Computed values

Formula & Symmetry & Method & Average volume per atom [Å³/atom] \\
\hline
trigonal thallium bismuth selenide (TlBiSe2) & P-3m1 & r2SCAN+rVV10 & 29.8 \\
orthorhombic Ta2WCN2 & Amm2 & DFT-r2SCAN & 11.3 \\